Relaxed structures from a DFT study of interstitial H near the interface of SiO2 on Si0.5Ge0.5(001) strained to Si

They can include metastable forms and reference structures, such as a clean host or a free molecule. Learned potentials proposed many of the starting structures, and made any amorphous part.

A periodic cell (Ge44H7O69Si89, charge +1), relaxed in r2SCAN:
209
Lattice="10.8886 0 0 0 10.8886 0 0.5626 0.159 30.5215" pbc="T T T"
O 8.369 2.658 0.235
Si 4.402 4.123 0.625
Si 1.609 7.003 0.615
Si 1.304 1.232 0.694
Si 7.5 7.33 0.734
Si 9.122 9.098 0.728
Si 3.997 9.386 0.65
Si 7.278 1.534 0.758
Si 9.437 3.768 0.829
Si 2.811 5.373 1.872
Ge 5.622 8.193 1.939
Si 8.305 5.482 1.985
Ge 0.121 8.242 1.97
Si 2.785 10.879 2.012
Ge 5.716 2.784 2.05
Si 8.274 10.813 2.11
Ge 0.094 2.621 2.168
Ge 4.186 6.761 3.317
Ge 4.219 1.377 3.366
Si 1.514 4.072 3.395
Ge 9.701 6.772 3.426
Si 1.487 9.54 3.444
Si 7.014 4.152 3.47
Si 6.87 9.552 3.478
Ge 9.611 1.256 3.558
Si 2.877 2.757 4.787
Ge 5.553 5.425 4.833
Si 2.866 8.168 4.76
Si 8.295 8.184 4.788
Si 8.313 2.757 4.855
Ge 0.163 5.388 4.857
Ge 0.135 10.805 4.933
Ge 5.526 10.887 4.878
Ge 1.541 1.377 6.229
Si 4.184 4.076 6.237
Ge 1.557 6.807 6.225
Ge 6.967 6.82 6.225
Si 4.15 9.504 6.23
Ge 6.957 1.389 6.252
Si 9.655 4.057 6.262
Si 9.601 9.475 6.272
Si 2.864 5.413 7.648
Si 8.293 5.402 7.622
Ge 5.571 8.206 7.642
Ge 11.026 8.164 7.649
Si 2.832 10.849 7.634
Si 8.284 10.859 7.647
Ge 0.152 2.736 7.672
Ge 5.576 2.768 7.66
Ge 4.174 1.353 9.022
Ge 9.64 6.758 9.038
Ge 9.627 1.341 9.072
Si 1.541 4.075 9.061
Si 6.977 4.091 9.064
Ge 4.198 6.8 9.067
Si 1.502 9.524 9.052
Si 6.944 9.545 9.059
Si 8.294 8.165 10.401
Si 2.881 2.74 10.454
Si 8.299 2.751 10.476
Ge 5.599 5.413 10.481
Ge 11.027 5.378 10.461
Si 2.848 8.204 10.456
Ge 11.019 10.839 10.486
Ge 5.547 10.889 10.454
Si 9.59 9.476 11.825
Ge 1.556 1.355 11.864
Ge 6.908 1.402 11.881
Si 4.217 4.066 11.876
Si 9.657 4.061 11.891
Ge 1.534 6.777 11.851
Ge 7.002 6.813 11.878
Si 4.165 9.567 11.862
Ge 10.954 8.112 13.217
Ge 5.582 8.244 13.209
Si 8.213 10.803 13.179
Ge 11.065 2.726 13.275
Si 2.905 5.411 13.26
Si 8.338 5.413 13.294
Si 2.862 10.885 13.33
Ge 5.558 2.791 13.383
Ge 9.598 1.244 14.51
Ge 4.266 6.845 14.631
Si 1.456 9.438 14.561
Si 1.59 4.075 14.663
Si 6.912 9.54 14.681
Ge 4.171 1.389 14.833
Si 7.019 4.145 14.753
Ge 9.641 6.774 14.77
Si 10.934 10.719 15.867
Si 8.373 2.655 15.976
Si 2.801 8.162 15.973
Ge 11.128 5.382 16.107
Ge 5.816 5.71 16.129
Si 8.271 8.24 16.086
Si 3.026 2.994 16.224
Ge 5.613 10.881 16.194
O 1.086 0.89 16.561
Si 10.083 3.598 17.258
Si 7.315 1.162 17.434
Si 4.236 4.598 17.369
Si 1.833 6.578 17.406
Si 3.972 9.592 17.373
Si 9.445 9.753 17.383
Si 0.812 1.992 17.719
O 2.305 2.647 17.714
Ge 6.949 7.188 17.775
O 3.072 5.631 17.92
O 8.414 10.926 17.926
H 3.053 10.544 18.059
O 5.022 3.967 18.649
H 9.661 3.988 18.615
O 6.816 2.005 18.742
O 1.128 7.215 18.729
O 10.008 8.965 18.712
Si 5.345 8.554 18.904
O 0.352 1.177 19.041
Si 6.34 3.409 19.392
O 7.564 4.481 19.407
O 9.615 6.417 19.473
Si 10.655 7.673 19.46
Si 8.03 6.033 19.64
O 5.935 9.862 19.732
O 4.798 7.524 20.072
Si 10.958 1.231 20.628
O 5.891 3.132 20.906
O 9.368 1.181 20.996
O 11.063 8.139 20.958
O 0.708 2.611 21.145
O 7.748 6.339 21.225
Si 5.659 10.427 21.23
O 4.678 0.817 21.309
O 0.736 10.78 21.271
O 3.295 3.003 21.518
Si 4.598 7.689 21.676
Si 4.749 2.373 21.753
O 7.069 10.898 21.836
O 1.617 4.984 21.898
Si 10.961 9.444 21.909
Si 1.808 3.361 22.049
O 3.07 7.291 22.028
Si 8.62 0.264 22.113
O 4.953 9.225 22.069
O 9.383 9.726 22.172
O 5.564 6.716 22.531
Si 7.064 6.137 22.68
Si 2.349 6.086 22.825
O 7.034 4.584 23.163
O 5.232 2.569 23.293
O 0.805 9.167 23.32
O 8.738 0.993 23.547
O 1.534 2.836 23.552
O 3.495 5.27 23.631
O 7.824 6.992 23.834
O 1.343 6.683 23.939
Si 6.237 3.537 24.117
H 2.013 3.228 24.288
Si 0.718 8.063 24.487
O 10.091 7.785 24.908
Si 8.091 1.221 24.996
O 7.223 2.587 24.98
O 5.38 4.418 25.183
Si 3.939 5.13 25.162
Si 8.624 7.231 25.214
O 7.177 10.814 25.412
O 2.783 4.188 25.812
O 1.516 8.589 25.79
O 4.009 6.578 25.887
O 9.324 1.415 26.03
O 8.722 5.813 26.015
O 7.926 8.358 26.162
O 5.411 8.845 26.225
Si 6.875 9.562 26.4
H 2.917 10.594 26.454
O 0.783 2.663 26.641
Si 4.571 7.657 26.943
Si 2.192 9.434 26.976
Si 10.177 2.221 27.127
Si 2.055 3.544 27.097
O 9.393 3.604 27.478
Si 8.985 5.178 27.477
O 3.299 8.404 27.703
O 3.137 2.604 27.843
O 5.289 4.174 27.919
O 6.922 10.17 27.913
O 1.641 4.761 28.072
O 5.445 6.853 28.051
O 1.111 9.918 28.077
O 5.415 1.47 28.23
O 10.197 6.029 28.178
O 7.626 5.333 28.337
O 10.384 1.18 28.364
Si 4.587 2.83 28.511
Si 6.047 5.445 28.602
Si 6.183 0.249 28.97
Si 0.584 5.505 29.029
Si 11.024 10.756 29.071
H 3.369 8.362 29.454
O 9.905 9.743 29.672
O 1.408 6.709 29.758
H 7.754 7.271 29.825
O 5.092 10.232 29.791
O 7.253 0.904 29.973
O 4.446 3.118 30.102
O 10.923 4.46 30.116
H 2.446 2.275 30.208
O 5.767 5.38 30.206
O 0.961 0.304 30.387
O 3.394 8.328 30.458

A periodic cell (Ge44H7O69Si89, charge -1), relaxed in r2SCAN:
209
Lattice="10.8886 0 0 0 10.8886 0 0.5626 0.159 30.5215" pbc="T T T"
O 2.858 8.294 0.097
Si 1.99 6.865 0.163
O 8.393 2.669 0.289
Si 3.945 9.382 0.63
Si 1.335 1.262 0.745
Si 4.426 4.134 0.701
Si 7.311 1.528 0.778
Si 9.451 3.808 0.839
Si 7.536 7.363 0.78
Si 9.24 9.061 0.788
Ge 0.318 8.077 1.824
Si 2.804 5.394 1.893
Ge 5.63 8.246 1.931
Si 8.334 5.511 2.022
Si 2.813 10.886 2.045
Ge 5.762 2.776 2.084
Si 8.318 10.791 2.108
Ge 0.117 2.669 2.186
Ge 4.21 6.777 3.303
Ge 4.226 1.397 3.384
Si 1.552 4.097 3.425
Ge 9.778 6.838 3.392
Si 1.464 9.504 3.393
Si 7.045 4.166 3.49
Si 6.896 9.555 3.483
Ge 9.626 1.278 3.551
Si 2.882 8.191 4.737
Si 2.899 2.772 4.813
Ge 5.568 5.45 4.83
Si 8.335 8.191 4.78
Si 8.34 2.77 4.87
Ge 0.169 5.414 4.855
Ge 0.162 10.804 4.903
Ge 5.545 10.895 4.877
Ge 1.555 1.372 6.225
Si 4.211 4.099 6.245
Ge 1.585 6.821 6.213
Ge 6.999 6.83 6.219
Si 4.166 9.508 6.223
Ge 6.976 1.396 6.252
Si 9.683 4.075 6.27
Si 9.624 9.497 6.264
Si 2.881 5.431 7.649
Si 8.313 5.413 7.627
Ge 0.163 8.179 7.635
Ge 5.595 8.214 7.632
Si 2.851 10.853 7.632
Si 8.303 10.868 7.647
Ge 0.178 2.744 7.67
Ge 5.599 2.78 7.66
Ge 4.191 1.364 9.017
Ge 9.663 6.777 9.032
Ge 9.647 1.354 9.069
Si 1.561 4.085 9.06
Si 6.996 4.1 9.067
Ge 4.219 6.816 9.064
Si 1.521 9.53 9.052
Si 6.96 9.552 9.057
Si 8.312 8.175 10.4
Si 2.9 2.75 10.453
Si 8.318 2.759 10.478
Ge 5.613 5.423 10.479
Ge 11.043 5.388 10.457
Si 2.866 8.214 10.457
Ge 11.034 10.846 10.482
Ge 5.561 10.897 10.451
Si 9.606 9.486 11.825
Ge 1.572 1.362 11.859
Ge 6.925 1.406 11.88
Si 4.232 4.077 11.875
Si 9.674 4.073 11.89
Ge 1.55 6.784 11.851
Ge 7.018 6.82 11.874
Si 4.179 9.578 11.862
Ge 10.966 8.119 13.218
Ge 5.596 8.25 13.206
Si 8.23 10.809 13.183
Ge 11.08 2.732 13.27
Si 2.918 5.416 13.262
Si 8.351 5.42 13.294
Si 2.873 10.893 13.33
Ge 5.573 2.799 13.381
Ge 9.616 1.252 14.513
Ge 4.277 6.855 14.63
Si 1.464 9.448 14.562
Si 1.6 4.079 14.662
Si 6.923 9.543 14.68
Ge 4.182 1.4 14.83
Si 7.031 4.151 14.752
Ge 9.649 6.781 14.772
Si 10.941 10.721 15.873
Si 8.384 2.66 15.978
Si 2.807 8.169 15.972
Ge 11.135 5.384 16.105
Ge 5.823 5.712 16.128
Si 8.268 8.236 16.094
Si 3.031 2.997 16.225
Ge 5.626 10.89 16.186
O 1.088 0.877 16.598
Si 10.091 3.603 17.262
Si 7.325 1.165 17.43
Si 4.242 4.602 17.365
Si 1.839 6.58 17.401
Si 3.981 9.606 17.361
Si 9.445 9.75 17.379
Si 0.819 1.998 17.737
O 2.311 2.653 17.72
Ge 6.942 7.186 17.788
O 3.078 5.635 17.92
O 8.422 10.929 17.929
H 3.068 10.557 18.056
O 5.023 3.971 18.65
H 9.665 3.993 18.619
O 6.819 2.006 18.738
O 1.124 7.207 18.726
O 10.009 8.961 18.708
Si 5.329 8.554 18.897
O 0.368 1.205 19.075
Si 6.335 3.403 19.396
O 7.558 4.477 19.427
O 9.607 6.411 19.471
Si 10.65 7.665 19.454
Si 8.022 6.031 19.659
O 5.932 9.846 19.741
O 4.724 7.537 20.045
Si 10.951 1.226 20.659
O 5.873 3.108 20.901
O 9.354 1.168 20.995
O 11.057 8.124 20.951
O 0.695 2.59 21.22
O 7.758 6.332 21.246
Si 5.644 10.406 21.24
O 4.66 0.794 21.309
O 0.716 10.76 21.282
O 3.285 2.982 21.534
Si 4.554 7.668 21.656
Si 4.741 2.349 21.762
O 7.049 10.893 21.844
Si 10.936 9.42 21.912
O 1.608 4.957 21.961
O 3.036 7.267 22.037
Si 8.606 0.247 22.115
Si 1.811 3.339 22.11
O 4.937 9.196 22.066
O 9.352 9.698 22.134
O 5.519 6.658 22.454
Si 7.021 6.123 22.683
Si 2.346 6.068 22.881
O 7.008 4.568 23.157
O 5.24 2.534 23.291
O 0.76 9.136 23.323
O 8.756 0.962 23.545
O 1.576 2.798 23.61
O 3.499 5.257 23.674
O 7.691 7.014 23.856
O 1.348 6.681 23.984
Si 6.235 3.51 24.128
H 2.015 3.212 24.362
Si 0.65 8.04 24.506
O 10.01 7.692 24.803
Si 8.113 1.198 25.004
O 7.251 2.569 24.956
O 5.37 4.359 25.198
Si 3.944 5.109 25.216
Si 8.545 7.214 25.221
O 7.188 10.802 25.401
O 1.341 8.61 25.828
O 2.775 4.176 25.852
O 4.066 6.56 25.898
O 9.353 1.396 26.017
O 8.603 5.781 25.987
O 7.944 8.378 26.182
O 5.428 8.846 26.224
H 2.823 10.592 26.339
Si 6.872 9.575 26.428
O 0.758 2.693 26.686
Si 4.556 7.68 26.969
Si 2.142 9.449 26.959
Si 10.154 2.221 27.153
Si 2.02 3.588 27.163
O 9.31 3.58 27.44
Si 8.898 5.153 27.458
O 3.253 8.422 27.58
O 3.086 2.654 27.937
O 6.911 10.232 27.912
O 5.194 4.243 27.958
O 1.572 4.84 28.061
O 10.106 6.027 28.101
O 5.464 6.905 28.072
O 1.105 9.998 28.067
O 5.405 1.531 28.233
O 7.562 5.307 28.335
O 10.336 1.19 28.392
Si 4.56 2.872 28.57
Si 5.996 5.484 28.658
Si 6.18 0.311 28.992
Si 11.377 5.583 29.012
Si 11.03 10.785 29.107
H 3.398 6.274 29.684
O 9.942 9.757 29.724
O 1.143 6.842 29.758
O 5.123 10.322 29.84
O 7.288 0.985 29.945
H 7.805 7.265 29.871
O 10.846 4.473 30.055
O 4.488 3.123 30.163
H 2.489 2.334 30.295
O 5.81 5.376 30.267
O 0.977 0.387 30.391

A periodic cell (Ge44H7O69Si89, charge -1), relaxed in r2SCAN:
209
Lattice="10.8886 0 0 0 10.8886 0 0.5626 0.159 30.5215" pbc="T T T"
O 2.863 8.213 0.116
O 8.44 2.643 0.295
Si 1.73 7.09 0.538
Si 4.505 4.256 0.56
Si 3.948 9.362 0.591
Si 1.371 1.273 0.699
Si 7.316 1.553 0.799
Si 7.544 7.357 0.765
Si 9.166 9.122 0.787
Si 9.473 3.796 0.85
Si 2.858 5.421 1.832
Ge 5.647 8.257 1.904
Ge 5.744 2.849 2.026
Si 8.336 5.506 2.008
Ge 0.182 8.227 1.95
Si 2.836 10.891 2.009
Ge 0.151 2.658 2.175
Si 8.312 10.839 2.158
Ge 4.254 1.419 3.34
Ge 4.236 6.794 3.286
Si 1.586 4.114 3.375
Ge 9.748 6.8 3.426
Si 1.52 9.555 3.426
Si 7.047 4.169 3.48
Si 6.896 9.558 3.483
Ge 9.67 1.289 3.568
Si 2.91 8.189 4.74
Si 2.92 2.784 4.779
Ge 0.209 5.405 4.845
Ge 5.578 5.454 4.822
Si 8.33 8.198 4.79
Ge 5.552 0.027 4.861
Si 8.356 2.78 4.86
Ge 0.178 10.813 4.931
Ge 1.581 1.395 6.219
Ge 6.99 1.403 6.242
Si 4.22 4.101 6.233
Ge 1.599 6.828 6.212
Ge 6.999 6.832 6.223
Si 4.18 9.528 6.217
Si 9.697 4.083 6.259
Si 9.633 9.495 6.269
Si 2.891 5.431 7.644
Si 8.324 5.416 7.622
Ge 0.171 8.176 7.638
Ge 5.599 8.225 7.63
Si 2.862 10.865 7.629
Si 8.309 10.873 7.644
Ge 0.185 2.749 7.664
Ge 5.609 2.783 7.651
Ge 4.204 1.369 9.016
Ge 9.67 6.776 9.034
Si 1.528 9.536 9.046
Ge 9.654 1.357 9.065
Si 1.567 4.089 9.057
Si 7.005 4.101 9.061
Ge 4.224 6.819 9.059
Si 6.967 9.556 9.056
Si 2.905 2.75 10.448
Si 8.315 8.175 10.397
Si 8.32 2.757 10.476
Ge 5.618 5.424 10.473
Ge 11.048 5.386 10.458
Si 2.868 8.213 10.454
Ge 11.038 10.846 10.479
Ge 5.567 10.897 10.452
Si 9.608 9.485 11.821
Ge 1.575 1.361 11.854
Ge 6.927 1.405 11.883
Si 4.234 4.078 11.871
Si 9.675 4.07 11.888
Ge 1.552 6.784 11.853
Ge 7.02 6.819 11.872
Si 4.181 9.576 11.86
Ge 10.964 8.118 13.217
Ge 5.593 8.244 13.204
Si 8.229 10.802 13.182
Ge 11.079 2.725 13.267
Si 2.918 5.411 13.263
Si 8.349 5.416 13.292
Si 2.872 10.89 13.327
Ge 5.568 2.798 13.38
Ge 9.615 1.245 14.509
Ge 4.277 6.848 14.632
Si 1.461 9.447 14.561
Si 1.598 4.07 14.662
Si 6.92 9.533 14.679
Ge 4.175 1.398 14.831
Si 7.026 4.148 14.751
Ge 9.645 6.777 14.77
Si 10.932 10.712 15.876
Si 8.379 2.652 15.969
Si 2.8 8.162 15.967
Ge 11.128 5.373 16.098
Ge 5.819 5.702 16.135
Si 8.255 8.218 16.098
Si 3.015 2.984 16.239
Ge 5.621 10.885 16.178
O 1.067 0.872 16.61
Si 10.075 3.599 17.262
Si 3.976 9.601 17.349
Si 7.318 1.162 17.426
Si 4.232 4.591 17.369
Si 1.827 6.572 17.396
Si 9.431 9.737 17.375
O 2.288 2.644 17.729
Si 0.794 1.988 17.756
Ge 6.942 7.165 17.808
O 3.068 5.629 17.911
O 8.412 10.921 17.92
H 3.063 10.555 18.039
H 9.621 4.005 18.604
O 6.814 2.009 18.725
O 5.014 3.969 18.654
O 1.101 7.189 18.714
O 9.99 8.939 18.698
Si 5.32 8.547 18.884
O 11.21 1.191 19.084
Si 6.311 3.386 19.416
O 7.53 4.466 19.482
O 9.587 6.392 19.48
Si 10.63 7.646 19.452
Si 8.009 6.014 19.718
O 5.912 9.836 19.733
O 4.703 7.521 20.01
Si 10.904 1.214 20.674
O 5.822 3.048 20.897
O 11.039 8.109 20.94
O 9.31 1.17 21.023
O 0.657 2.58 21.212
Si 5.607 10.382 21.237
O 4.592 0.746 21.303
O 7.781 6.317 21.311
O 0.663 10.745 21.296
O 3.241 2.945 21.544
Si 4.535 7.629 21.626
Si 4.69 2.299 21.77
O 6.996 10.908 21.839
O 1.571 4.952 21.907
Si 10.872 9.398 21.904
O 3.009 7.251 21.986
Si 8.555 0.225 22.124
Si 1.768 3.338 22.103
O 4.936 9.148 22.053
O 9.28 9.665 22.072
O 5.486 6.587 22.39
Si 6.973 6.055 22.714
Si 2.326 6.051 22.834
O 6.972 4.48 23.113
O 5.209 2.46 23.294
O 0.647 9.097 23.33
O 8.713 0.871 23.581
O 1.507 2.831 23.608
O 3.476 5.211 23.593
O 1.363 6.669 23.959
O 7.518 6.887 23.986
Si 6.203 3.452 24.122
H 1.951 3.252 24.354
Si 0.523 7.948 24.465
O 9.909 7.448 24.633
Si 8.091 1.156 25.047
O 7.228 2.528 24.959
O 5.33 4.341 25.147
Si 3.923 5.131 25.146
Si 8.478 7.128 25.28
O 7.141 10.793 25.494
O 4.039 6.619 25.737
O 2.737 4.222 25.795
O 1.037 8.544 25.853
O 9.377 1.377 26.008
O 8.031 8.424 26.146
H 2.518 10.588 26.074
O 8.544 5.795 26.194
O 5.478 8.724 26.401
Si 6.888 9.519 26.502
O 0.924 2.508 26.679
Si 1.955 9.459 26.823
Si 4.403 7.617 26.994
Si 10.262 2.184 27.102
Si 2.124 3.513 27.119
O 9.585 3.612 27.345
O 3.107 8.498 27.405
Si 8.973 5.093 27.612
O 3.313 2.676 27.805
O 5.458 4.298 27.883
O 1.042 10.024 28.031
O 6.983 10.184 27.986
O 1.626 4.691 28.093
H 6.954 6.872 28.067
O 5.565 1.564 28.249
O 10.216 6.018 28.198
O 4.789 6.691 28.23
O 10.324 1.214 28.406
Si 4.771 2.975 28.464
O 7.758 4.891 28.62
Si 6.19 5.685 28.573
Si 6.22 0.292 29.008
Si 0.619 5.518 29.037
Si 11.019 10.811 29.094
O 1.459 6.716 29.746
O 9.937 9.787 29.743
H 7.868 7.286 29.846
O 5.088 10.314 29.802
O 7.301 0.882 30.05
O 4.552 3.239 30.061
O 10.959 4.494 30.156
O 5.881 5.533 30.233
H 2.579 2.326 30.257
O 1.004 0.388 30.371

A periodic cell (Ge44H7O69Si89, charge -1), relaxed in r2SCAN:
209
Lattice="10.8886 0 0 0 10.8886 0 0.5626 0.159 30.5215" pbc="T T T"
O 2.673 8.222 0.101
O 8.389 2.641 0.291
Si 4.106 9.089 0.251
Si 4.397 4.171 0.617
Si 1.621 7.09 0.603
Si 1.408 1.163 0.75
Si 7.264 1.53 0.763
Si 7.518 7.329 0.822
Si 9.141 9.088 0.779
Si 9.476 3.741 0.86
Si 2.797 5.414 1.865
Si 2.936 10.697 1.896
Ge 5.699 2.791 2.044
Si 8.342 5.465 2.013
Ge 0.121 8.223 2.023
Ge 5.648 8.279 1.98
Si 8.264 10.812 2.128
Ge 0.163 2.596 2.17
Ge 4.179 1.331 3.308
Ge 4.225 6.781 3.3
Si 1.55 4.081 3.397
Si 1.541 9.559 3.41
Ge 9.635 1.258 3.547
Si 7.021 4.138 3.47
Ge 9.702 6.78 3.468
Si 6.904 9.545 3.538
Si 2.882 8.167 4.747
Si 2.905 2.743 4.772
Ge 5.556 5.424 4.823
Si 8.319 8.187 4.84
Si 8.331 2.75 4.853
Ge 0.185 5.386 4.863
Ge 0.162 10.789 4.912
Ge 5.528 10.912 4.868
Ge 1.551 1.375 6.214
Si 4.204 4.066 6.231
Ge 1.585 6.808 6.224
Ge 6.968 6.809 6.234
Si 4.163 9.509 6.217
Ge 6.971 1.386 6.253
Si 9.669 4.058 6.261
Si 9.639 9.482 6.29
Si 2.881 5.406 7.644
Si 8.304 5.399 7.626
Ge 5.578 8.21 7.639
Si 2.842 10.849 7.625
Ge 0.168 2.733 7.665
Ge 5.597 2.769 7.662
Ge 0.17 8.162 7.656
Si 8.299 10.857 7.65
Ge 4.186 1.353 9.015
Ge 9.655 6.762 9.035
Ge 9.64 1.345 9.071
Si 1.553 4.073 9.057
Si 6.99 4.09 9.071
Ge 4.207 6.802 9.065
Si 1.523 9.526 9.058
Si 6.955 9.541 9.059
Si 8.305 8.165 10.402
Si 2.894 2.739 10.451
Si 8.312 2.75 10.481
Ge 5.608 5.416 10.48
Ge 11.038 5.377 10.458
Si 2.862 8.204 10.462
Ge 11.029 10.838 10.484
Ge 5.555 10.887 10.452
Si 9.599 9.478 11.825
Ge 1.566 1.354 11.862
Ge 6.917 1.399 11.88
Si 4.224 4.069 11.874
Si 9.668 4.064 11.892
Ge 1.541 6.776 11.852
Ge 7.011 6.813 11.877
Si 4.176 9.569 11.866
Ge 10.96 8.113 13.218
Ge 5.591 8.245 13.211
Si 8.221 10.802 13.182
Ge 11.075 2.725 13.273
Si 2.911 5.41 13.263
Si 8.345 5.413 13.296
Si 2.868 10.885 13.331
Ge 5.565 2.792 13.381
Ge 9.606 1.246 14.51
Ge 4.269 6.85 14.632
Si 1.458 9.441 14.564
Si 1.594 4.075 14.665
Si 6.917 9.539 14.684
Ge 4.175 1.395 14.833
Si 7.022 4.146 14.752
Ge 9.643 6.778 14.772
Si 10.935 10.718 15.869
Si 8.376 2.656 15.975
Si 2.801 8.165 15.977
Ge 11.129 5.384 16.106
Ge 5.818 5.71 16.13
Si 8.267 8.235 16.094
Si 3.025 2.994 16.229
Ge 5.619 10.887 16.192
O 1.083 0.884 16.581
Si 10.081 3.604 17.258
Si 7.319 1.165 17.433
Si 4.236 4.601 17.366
Si 1.831 6.578 17.407
Si 3.975 9.6 17.368
Si 9.441 9.751 17.38
Si 0.808 1.998 17.726
O 2.302 2.65 17.722
Ge 6.943 7.184 17.789
O 3.071 5.633 17.924
O 8.416 10.928 17.931
H 3.06 10.549 18.061
O 5.021 3.971 18.649
H 9.652 3.991 18.615
O 6.82 2.011 18.741
O 1.118 7.205 18.733
O 10.004 8.961 18.709
Si 5.335 8.555 18.901
O 11.23 1.192 19.052
Si 6.331 3.406 19.4
O 7.552 4.482 19.442
O 9.602 6.414 19.485
Si 10.644 7.668 19.461
Si 8.016 6.037 19.669
O 5.933 9.851 19.741
O 4.751 7.531 20.055
Si 10.936 1.234 20.637
O 5.86 3.11 20.901
O 9.343 1.182 20.991
O 11.048 8.137 20.956
O 0.685 2.607 21.17
Si 5.641 10.415 21.237
O 4.648 0.796 21.301
O 7.747 6.349 21.256
O 0.709 10.777 21.269
O 3.269 2.984 21.531
Si 4.561 7.676 21.663
Si 4.725 2.351 21.757
O 7.043 10.907 21.844
O 1.588 4.979 21.896
Si 10.933 9.44 21.909
O 3.034 7.284 22.018
Si 8.599 0.267 22.119
Si 1.787 3.361 22.072
O 4.938 9.205 22.067
O 9.351 9.721 22.146
O 5.518 6.675 22.485
Si 7.02 6.125 22.696
Si 2.32 6.081 22.833
O 7.002 4.562 23.142
O 5.227 2.53 23.287
O 0.772 9.164 23.314
O 8.742 0.993 23.544
O 1.513 2.844 23.574
O 3.46 5.243 23.617
O 1.317 6.689 23.936
O 7.702 6.985 23.887
Si 6.219 3.515 24.116
H 1.958 3.253 24.325
Si 0.653 8.057 24.485
O 10.008 7.746 24.796
Si 8.106 1.225 25.008
O 7.231 2.588 24.963
O 5.343 4.387 25.158
Si 3.914 5.13 25.158
Si 8.562 7.231 25.241
O 7.199 10.821 25.412
O 2.746 4.208 25.815
O 4.018 6.601 25.8
O 1.366 8.6 25.807
O 9.348 1.431 26.017
O 8.686 5.817 26.036
O 5.419 8.867 26.135
O 7.935 8.388 26.193
Si 6.857 9.585 26.419
H 2.799 10.609 26.353
O 0.772 2.682 26.677
Si 4.556 7.696 26.874
Si 2.143 9.443 26.953
Si 2.047 3.567 27.13
Si 10.169 2.223 27.16
O 9.354 3.596 27.475
Si 8.96 5.174 27.504
O 3.276 8.424 27.551
O 3.146 2.625 27.841
O 5.22 4.277 27.879
O 5.491 6.885 27.917
O 6.845 10.207 27.916
O 5.533 1.629 28.124
O 1.638 4.788 28.092
O 1.091 9.951 28.068
O 10.184 6.014 28.176
O 10.353 1.172 28.38
O 7.604 5.326 28.359
Si 4.606 2.898 28.483
Si 6.02 5.511 28.584
Si 6.142 0.361 28.953
Si 0.565 5.512 29.063
Si 11.034 10.763 29.107
O 9.932 9.739 29.721
O 1.328 6.709 29.816
O 4.931 10.599 29.792
O 7.286 0.949 29.932
H 7.752 7.269 29.915
H 5.449 8.335 29.879
O 4.485 3.16 30.075
O 10.892 4.411 30.088
O 5.723 5.448 30.181
H 2.538 2.25 30.293
O 0.971 0.351 30.395
